CoC4N2H4Cl2 (Cmmm) by PBEsol+SOC → highest spin magnetic moment among all atomic sites 2.473 Bohr magnetons
Al2B4N5As (Cm), neutral Al vacancy (site 1 of 2), 24-atom cell by r2SCAN → average outward breathing displacement of the defect's nearest neighbours 0.083 Å, maximum host-atom displacement 0.202 Å
tetragonal MoPd9Ag2 (P4/mmm), neutral vacancy on the Pd sublattice (V_Pd) (site 2 of 4), 24 atoms per supercell, pure elements as reference by BEEF-vdW (remark: doubtful: it includes the strain energy of another functional's geometry) → formation energy E_f 0.8 eV
tetragonal Ba3SiO5 (tribarium silicate) (I4/mcm), Bi dopant on a Ba site (Bi_Ba) (10-fold site), 1 out of 12 by evGW0@r2SCAN → calculated maximum gap around the Fermi energy 2.648 eV, calculated energy gap between occupied and unoccupied states 2.648 eV
monoclinic TaW2MoSe8 (Cm) by rVV10 → ΔH_f -0.6 eV per atom
rhombohedral ordered Rb0.8K0.2H (R-3m), (11-20)-oriented surface, 4.1 Å thick film by HSE06 → CBM depth below vacuum 0.8 eV
orthorhombic Au6AgBi5In4 (Fmmm) by HISS → calculated VBM–CBM gap 0.0 eV
Mg2TiSiN4 (Pmn21) by revTPSS → ΔH_f -1.2 eV per atom